Formula & System & Functional & Remark & E(+2/0) − E$_V$, with E$_V$ of amorphous In$_3$GaZn$_2$O$_8$ [eV] \\
\hline
oxygen vacancy near the a-HfO$_2$/a-In$_3$GaZn$_2$O$_8$ interface & 1.2 Å from interface 1 on the amorphous In$_3$GaZn$_2$O$_8$ side & TASK & one site in one model; the glass itself may hold the carrier; the defect moves or rebonds away from this site; a lower structure may be missing; the same calculation in HSE06 missed its lab check & 1.75 \\